DFT results

crystal; symmetry; method; remark; magnetic moment per atom [μB per atom]
SmPdP; P6_3/mmc, hexagonal; r²SCAN; 4f moments left out; 0.00
Ca2CdBr6; P-31m; vdW-DF3-opt2; -; 0.00